DFT results

PET-OMAD-S (machine-learned potential) gives the Zr-Au-Pb compound ZrAuPb (#187) a bulk modulus of 104 GPa.

SevenNet-l3i5 (machine-learned potential) gives indium aluminum selenide (InAlSe2) (#9) a bulk modulus of 21 GPa.

SevenNet-0 (machine-learned potential) predicts that CdLa3Y2 (P4/mmm) has a bulk modulus of 35 GPa.

GAM predicts that Sr4SbAs (Cmcm) has a bulk modulus of 25 GPa.